Formula; Symmetry; Method; Result
orthorhombic AgRu2O4; Pnma; r2SCAN; heat of formation -0.82 eV atom⁻¹
PbSnSe2; Amm2; vdW-DF3-opt2; barrier height for layer gliding 1.73 meV Å⁻²